- MgNb2C (R3m): WC formation energy -0.33 eV per atom
- BaScAl₂O₆ (R3̄): OFR2 formation energy -2.90 eV per atom
- SnSi₈C (R3m): r2SCAN+SOC formation energy 0.30 eV per atom
- Fr₂HfCl₆ (P3̄m1): PBEsol formation energy -2.04 eV per atom
- SrRhCoSnSi (Imm2): LDA formation energy -0.60 eV per atom
- ordered CdS₀.₂₅Te₀.₇₅ (P3m1): PET-OMat-S (machine-learned potential) formation energy -0.47 eV per atom
- Na6H2ClF3 (Cm): HSE06 formation energy -1.76 eV per atom
- CoAu₅ (P4/mmm): PBEsol formation energy 0.09 eV per atom
- Mn4VPtC2 (Immm): mBEEF (remark: doubtful: it includes the strain energy of another functional's geometry) formation energy 0.02 eV per atom
- Ba₂UMnO₆ (Fm3̄m): r2SCAN formation energy -3.19 eV per atom
- RuSn₂ (P4/mmm): HSE06 (remark: doubtful: it includes the strain energy of another functional's geometry) formation energy -0.20 eV per atom
- Fe₄CoPd₃ (P4/mmm): PET-OMat-S (machine-learned potential) formation energy -0.04 eV per atom
- AgPbSeF (P4/nmm): HSE06 (remark: doubtful: it includes the strain energy of another functional's geometry) formation energy -1.11 eV per atom
- TiTe₃ (P4/mmm): revTPSS formation energy -0.07 eV per atom
- Ag₃PO₄ (P4̄3m): MS0 formation energy -1.11 eV per atom; vs experiment: Ag3PO4 (cubic, P-43n): formation enthalpy -990 kJ/mol (298 K)
- Sr₂LaSnO (P4/mmm): HSE06 formation energy -1.50 eV per atom
- TaMoNiAl (F4̄3m): LDA (remark: doubtful: it includes the strain energy of another functional's geometry) formation energy -0.13 eV per atom
- Mn3Al5 (P4/mmm): RPA@PBEsol (remark: doubtful: it includes the strain energy of another functional's geometry) formation energy -0.21 eV per atom
- InGaAlSb₃ (P3m1): SCAN formation energy -0.16 eV per atom
- Ga₃Al₃As₂Sb₄ (P3m1): PBEsol+D3 (remark: doubtful: it includes the strain energy of another functional's geometry) formation energy -0.15 eV per atom
- Cu₂ZnGeTe₄ (Ama2): MACE-MPA-0 (machine-learned potential) formation energy -0.21 eV per atom
- Al₂Ga₆P₂Sb₅As (Cm): PET-OMAD-S (machine-learned potential) formation energy -0.18 eV per atom
- GaAl₄P₂As₃ (I4̄m2): WC (remark: doubtful: it includes the strain energy of another functional's geometry) formation energy -0.47 eV per atom
- AuNiS2 (P2/c): PBEsol formation energy -0.25 eV per atom